Calculated properties

HSE06 gives ordered PbS0.8Se0.2 in C2/m a heat of formation of -0.57 eV per atom. LDA predicts that ordered BeSnP1.5As0.5 in C2 (remark: doubtful: it includes the strain energy of another functional's geometry) has a heat of formation of -0.22 eV per atom. LDA predicts that PtI2Br2 in P2/m has a heat of formation of -0.63 eV per atom. r2SCAN gives YInSc2Te2 in P4mm a heat of formation of -0.70 eV per atom. TM predicts that WVTe4 in R3m (remark: doubtful: it includes the strain energy of another functional's geometry) has a heat of formation of -0.25 eV per atom. MS-B86bl predicts that TaNb2Mo3 in P4/mmm has a heat of formation of -0.15 eV per atom. r²SCAN+SOC gives TaZr3C4 in Pm-3m a heat of formation of -0.99 eV per atom. PBEsol gives ordered Mg0.5Cd0.5SnAs2 in I-4 a heat of formation of -0.18 eV per atom. LDA predicts that ordered Sc0.25In0.5Al0.25N in C2/m (remark: doubtful: it includes the strain energy of another functional's geometry) has a heat of formation of -0.85 eV per atom. PBEsol predicts that K2SnNbO6 in Fm-3m has a heat of formation of -2.01 eV per atom. LDA gives BiSb3S2Te4 in R3m a heat of formation of -0.19 eV per atom. r²SCAN+D3(BJ) predicts that ordered Na2Se0.5S0.5 in P4/mmm (1 + 1 superlattice) (remark: doubtful: it includes the strain energy of another functional's geometry) has a heat of formation of -1.31 eV per atom. r2SCAN predicts that In5NAs4 in Imm2 has a heat of formation of -0.24 eV per atom. WC predicts that TaTi3Mo4 in Pmmm (remark: doubtful: it includes the strain energy of another functional's geometry) has a heat of formation of -0.08 eV per atom. BEEF-vdW predicts that Ta4Nb7Mo in I4/mmm has a heat of formation of -0.02 eV per atom. PET-OMat-S (machine-learned potential) predicts that LaNiZnGa in R3m has a heat of formation of -0.44 eV per atom.